Q: What does r2SCAN+SOC give for C8H8Br4 in P21/c (at 0.5 GPa)?
A: The theoretical lowest direct bandgap is 3.575 eV.

Q: What does QSGW give for PtS2 in P63mc?
A: The theoretical lowest direct bandgap is 1.981 eV.

Q: What does HSE06+D3(BJ) give for C5H10N2O6 in P21 (at 8 GPa)?
A: The theoretical lowest direct bandgap is 6.441 eV.

Task: estimate the HLE16 result for SrO2 in Pnma.
Answer: theoretical lowest direct bandgap 3.990 eV

Task: estimate the GW (G₀W₀@r2SCAN) result for C10H6B2F4N4 in C2/m (at 4 GPa).
Answer: theoretical lowest direct bandgap 6.340 eV

Q: What does r2SCAN meta-GGA give for PdO2F2 in P-1 (+0.8% biaxial strain in the (100) plane)?
A: The theoretical lowest direct bandgap is 1.198 eV.

Task: estimate the PBEsol+D3(BJ) result for HgZnCdMgS4 in Pmm2.
Answer: theoretical lowest direct bandgap 1.308 eV

Task: estimate the HISS+SOC result for C10H8I2N2Ni in C2/c (on the lattice of C10H8I2N2Pt).
Answer: theoretical lowest direct bandgap 2.487 eV and hole effective mass (harmonic mean over directions) 2.504 m₀